Within LDA, B-doped wurtzite Ga0.75Sc0.25N with B on 12.5% of cation sites (zero stress, one Ga30Sc12B6N48 SQS supercell, coherent switching path through the planar layered-hexagonal structure) is found to have a Ps along c (ΔP/2) of 124.4 μC cm⁻².

Within transition-state theory on RPBE with r2SCAN+rVV10's prefactor, Cu/Cu(111), single adatom at an A-type step with alternating Cu and Ge edge atoms (remark: the same calculation in r2SCAN+rVV10 missed its lab check on barriers; the added element's arrangement is assumed) is found to have a jump rate per path over the step edge to the lower terrace at 25 °C of 4.4e+07 s⁻¹, a jump rate per path over the step edge to the lower terrace at 100 °C of 3.8e+08 s⁻¹, a jump rate per path over the step edge to the lower terrace at 250 °C of 4.5e+09 s⁻¹ and a jump rate per path over the step edge to the lower terrace at 400 °C of 1.8e+10 s⁻¹.